DFT results

| compound | symmetry | system | method | remark | result |
|---|---|---|---|---|---|
| cubic boron antimonide | - | (110) face, 7.5 Å film | PBE | - | mean nearest-neighbor separation 2.244 Å; geometric slab thickness excluding atomic radii 6.018 Å; shortest interatomic distance 2.220 Å |
| WTiO4 | Pmmm, #47 | - | PET-MAD-S 1.6 (machine-learned potential) | - | volume per atom 10.8 Å³ per atom |
| In2O3 | - | (0001) film, about 10 Å thick | HSE06@PBE | - | calculated band-gap energy 2.81 eV |
| Hg2Zn3S4Se | Imm2 | (010) surface, 4.0 Å film | r2SCAN+D4 | doubtful: it includes the strain energy of another functional's geometry | E_surf 0.39 J/m^2 |
| GaAlPAs | Pmm2, #25 | - | r2SCAN | - | lattice parameter a 3.937 Å; unit-cell parameter b 3.937 Å; length of lattice vector c 5.562 Å |
| NaCl-type tin monoselenide | - | - | r2SCAN | - | ω_max(Γ) of the simulation cell 82.14 cm⁻¹ |
| In2PSb | P3m1, #156 | (11-20) face, 4.4 Å film | WC | - | calculated band-gap energy 1.67 eV |
| Zr2CAl MAX phase | P6_3/mmc, #194 | (10-10) face, 11.4 Å film | r2SCAN | - | E_surf 2.29 J/m^2 |
| sinoite (disilicon dinitride oxide) | - | Cl dopant on an O site (ClO), 1 in 6 | PBE | doubtful: it includes the strain energy of another functional's geometry | substitution energy 6.29 eV |
| SnC7 | P-43m | Al substituting for Sn, 1 in 4 | PW91 | doubtful: it includes the strain energy of another functional's geometry | substitution energy -4.25 eV |
| Ga2AlSbAs2 | C2, #5 | - | MACE-MPA-0 (machine-learned potential) | - | formation enthalpy -0.30 eV per atom |
| aluminum antimonide (AlSb) | I-4m2, #119 | (100) face, 5.4 Å film | rev-vdW-DF2 | doubtful: it includes the strain energy of another functional's geometry | E_surf 0.40 J/m^2 |
| silver copper sulfide (AgCuS) | Cmcm, #63 | (010) face, 10.1 Å film | PBEsol | - | conduction band minimum below the vacuum level 4.54 eV |
| monoclinic GaAlO3 | - | - | PBE | - | lattice parameter a 12.16 Å; unit-cell parameter b 2.992 Å; length of lattice vector c 5.785 Å; β angle of the conventional unit cell 104.3 degrees |
| CdZn2Te3 | P3m1, #156 | - | CHGNet 0.3.0 (machine-learned potential) | - | volume per atom 31.6 Å³ per atom |
| PtS2 | Pnnm | (001) surface, 5.5 Å film | revPBE | - | vacuum work function 4.90 eV |